First-principles data

HSE06 on r2SCAN geometries predicts that the Frank partial of vacancy type in SiC (F-43m) (Burgers vector 1/3⟨111⟩, line along ⟨110⟩, fault plane (111), lowest core structure found, dipole array with cores 13 Å apart) (remark: not checked against measurements; the cell has little or no gap, so it may not be converged; a split core, whose energy depends on the cell) has a total energy per unit length of dislocation line, E_core + E_el + E_SF, C/Si core average of 2.355 eV/Å.

dielectric-dependent r2SCAN hybrid on r2SCAN geometries predicts that the perfect screw dislocation in cubic gallium antimonide (F-43m) (1/2⟨110⟩ dislocation, line along ⟨110⟩, most stable core structure found, dipole array with a core–core distance of 21 Å) (remark: not checked against measurements; a split core, whose energy depends on the cell; the lowest core is split in two, so its energy depends on the cell) has a dislocation line energy (core + elastic) of 0.618 eV/Å.

dielectric-dependent r2SCAN hybrid on r2SCAN geometries gives the 90° Shockley partial in cubic gallium arsenide (F-43m) (Burgers vector 1/6⟨112⟩, line along ⟨110⟩, glide plane (111), core structure: glide set, with the single-period reconstruction, dipole array with cores 20 Å apart) (remark: not checked against measurements; the cell has little or no gap, so it may not be converged; an electronic state is unsure) a total energy per unit length of dislocation line, E_core + E_el + E_SF, As/Ga core average of 0.628 eV/Å.

HSE06 on r2SCAN geometries predicts that the 30° Shockley partial in cubic aluminum antimonide (F-43m) (Burgers vector 1/6⟨112⟩, line along ⟨110⟩, glide plane (111), core structure: glide set, with its core atoms paired along the line, dipole array with cores 21 Å apart) (remark: not checked against measurements) has a total energy per unit length of dislocation line, E_core + E_el + E_SF, Al/Sb core average of 0.319 eV/Å.

HSE06 on r2SCAN geometries predicts that the 30° Shockley partial in ZnSe (F-43m) (Burgers vector 1/6⟨112⟩, line along ⟨110⟩, glide plane (111), core structure: glide set, unreconstructed, dipole array with cores 19 Å apart) (remark: not checked against measurements) has a total energy per unit length of dislocation line, E_core + E_el + E_SF, Se/Zn core average of 0.300 eV/Å.

dielectric-dependent r2SCAN hybrid on r2SCAN geometries predicts that the perfect 60° dislocation in Si (Fd-3m) (Burgers vector 1/2⟨110⟩, line along ⟨110⟩, glide plane (111), core structure: glide set, with a 5/7 ring and its core atoms paired along the line, dipole array with cores 18 Å apart) (remark: not checked against measurements) has a dislocation line energy (core + elastic) of 1.118 eV/Å.